Computed values

Calculations on Cl1 H2 I3 Lu2 in P3m1 with rVV10 yield a formation energy from the elements of -1.47 eV/atom.
Calculations on Ni6 Sb1 Sn1 in R-3m (2 + 2 superlattice) with PET-OMat-S (machine-learned potential) yield a VRH shear modulus G of 72.07 GPa, a VRH-averaged elastic modulus E of 189.0 GPa, a polycrystalline Poisson's ratio ν (Hill average) of 0.311, a longitudinal acoustic velocity (polycrystalline average) of 5.248 km/s, a polycrystalline shear wave velocity of 2.747 km/s and a Debye temperature derived from elastic moduli of 390.3 K.
With r2SCAN meta-GGA, we obtain for Cu2 Pd3 Zn1 in P-3m1 a formation energy from the elements of -0.34 eV/atom.
With GGA-PBEsol, we obtain for B2 In1 in P6/mmm a density of states N(E) averaged over approximately E_F ± 0.4 eV of 0.266 states/eV per atom, a VRH shear modulus G of 60.93 GPa, a VRH-averaged elastic modulus E of 157.2 GPa, an elastic tensor component C11 of 349.0 GPa, an elastic tensor component C12 of 85.03 GPa and an elastic tensor component C13 of 76.26 GPa.
Calculations on Pd1 Y3 Zn2 in P4/mmm with PET-OMat-S (machine-learned potential) yield a cell volume per atom of 22.4 Å^3/atom.
With HSE06+D3(BJ), we obtain for Br6 Hf1 Ti1 in P-31m (remark: doubtful) a highest spin magnetic moment among all atomic sites of 0.008 μB.
Calculations on S2 Se2 Sn1 Zr1 in C2 (1 + 1 superlattice) with GGA-PBEsol yield a m_h* (harmonic average over directions) of 0.822 m0, a VRH shear modulus G of 5.88 GPa, a VRH-averaged elastic modulus E of 15.12 GPa, a maximum phonon frequency at Γ (simulation cell) of 356.5 cm-1, a polycrystalline Poisson's ratio ν (Hill average) of 0.285 and a longitudinal acoustic velocity (polycrystalline average) of 2.189 km/s.
Calculations on Li2 Nb1 O4 Ta1 in P-6m2 (1 + 1 superlattice) with GGA-PBEsol yield a formation energy from the elements of -2.51 eV/atom.
Experimentally, Bi2O3 (α, P21/c) has a Debye temperature of 316 K. Calculations on bismuth oxide in P-3m1 with BLYP yield an elastic tensor component C44 of 41.11 GPa, a polycrystalline Poisson's ratio ν (Hill average) of 0.378, a longitudinal acoustic velocity (polycrystalline average) of 4.012 km/s, a polycrystalline shear wave velocity of 1.778 km/s and a Debye temperature derived from elastic moduli of 233.7 K.
With vdW-DF, we obtain for Ba1 Ca1 Si4 in P6/mmm (1 + 1 superlattice) a formation energy from the elements of -0.33 eV/atom.
Calculations on AuCd-type NbPt with DFT-LDA yield a density of states N(E) averaged over approximately E_F ± 0.4 eV of 0.833 states/eV per atom.
With GGA-PBEsol, we obtain for Ge1 Mn4 Sc4 Si3 in Pm a density of states N(E) averaged over approximately E_F ± 0.4 eV of 0.872 states/eV per atom, a spin polarization ratio near the Fermi energy of -15.26 % and a highest spin magnetic moment among all atomic sites of 1.794 μB.
With r2SCAN meta-GGA, we obtain for Ag1 Cd1 In1 S3 in Cm (remark: doubtful) a m_h* (harmonic average over directions) of 0.973 m0.
With HSE06 hybrid DFT, we obtain for Eu2 Ge1 Si3 Zn4 in Amm2 a net spin moment of 1.40 μ_B/atom.
Calculations on AgFeCl3I in P1 with MACE-MPA-0 (machine-learned potential) yield a cell volume per atom of 35.8 Å^3/atom.
With DFT-LDA, we obtain for In1 N2 Sc1 in Cmmm (1 + 1 superlattice) a formation energy from the elements of -1.03 eV/atom.
With MACE-MPA-0 (machine-learned potential), we obtain for Ce1 Cu2 La1 Si2 in P-6m2 (2 + 2 superlattice) a VRH shear modulus G of 35.35 GPa, a VRH-averaged elastic modulus E of 90.56 GPa, a polycrystalline Poisson's ratio ν (Hill average) of 0.281, a longitudinal acoustic velocity (polycrystalline average) of 4.337 km/s, a polycrystalline shear wave velocity of 2.394 km/s and a Debye temperature derived from elastic moduli of 289.1 K.
With DFT-LDA, we obtain for Hf1 Te4 V1 in P-3m1 (1 + 1 superlattice) a density of states N(E) averaged over approximately E_F ± 0.4 eV of 0.639 states/eV per atom, a spin polarization ratio near the Fermi energy of 19.51 %, a highest spin magnetic moment among all atomic sites of 0.772 μB, a VRH shear modulus G of 25.79 GPa, a VRH-averaged elastic modulus E of 64.66 GPa and an elastic tensor component C11 of 84.58 GPa.
Measurements on Mg0.5Zn0.5O (alloy) find a band gap of 4.5 eV (film, metastable solid solution). With r2SCAN+rVV10, we obtain for Mg1 O2 Zn1 in P3m1 (3 + 3 superlattice) a calculated electronic band gap of 1.90 eV.
Calculations on Ni1 Ru1 Si2 Sr1 in I-4m2 with r2SCAN meta-GGA yield a density of states N(E) averaged over approximately E_F ± 0.4 eV of 0.396 states/eV per atom.
Calculations on Ag1 Au1 Cu4 in C2/m (2 + 2 superlattice) with r2SCAN meta-GGA yield a cell volume per atom of 13.5 Å^3/atom.
Calculations on Ir1 Sn2 in Fm-3m with GGA-PBEsol yield a spectral reflectance at 589 nm of 50.97 %, an index of refraction at 589 nm of 2.373, an absorption index k at 589 nm of 2.825, an index of refraction at 193 nm of 1.356 and an absorption index k at 193 nm of 2.654.
Calculations on Ge2 Ir1 Ni1 in Pmc21 (1 + 1 superlattice) with HSE06 hybrid DFT yield a density of states N(E) averaged over approximately E_F ± 0.4 eV of 0.214 states/eV per atom.
Calculations on F1 S1 Sc1 in P4/nmm with PET-MAD-S 1.6 (machine-learned potential) yield a formation energy from the elements of -3.05 eV/atom.
Calculations on TaCu2Pd in Pmmn with PET-OMat-S (machine-learned potential) yield a cell volume per atom of 14.1 Å^3/atom.
Calculations on NbSnAs in P4/nmm with MGGAC yield a density of states N(E) averaged over approximately E_F ± 0.4 eV of 0.302 states/eV per atom.
Calculations on Cd1 Co2 Cu1 Fe2 Ga1 Ni1 in Pmm2 (3 + 3 superlattice) with GGA-PBEsol yield an average distance from Cd to its 12 nearest neighbors of 2.627 angstrom.
Calculations on Au1 B2 in P6/mmm with PBEsol+SOC yield a calculated electronic band gap of 0.00 eV.
Calculations on Fe3 Hf4 Mn1 in P4/mmm with BEEF-vdW yield a calculated electronic band gap of 0.00 eV.
With optB88-vdW, we obtain for Pd1 Ru1 in P-6m2 (1 + 1 superlattice) a density of states N(E) averaged over approximately E_F ± 0.4 eV of 1.485 states/eV per atom.
Calculations on ZnCdS2 in P4/mmm (3 + 3 superlattice) with SevenNet-l3i5 (machine-learned potential) yield a cell volume per atom of 18.9 Å^3/atom.
With revTPSS, we obtain for Pd1 V2 in P4/nmm a cell volume per atom of 13.6 Å^3/atom.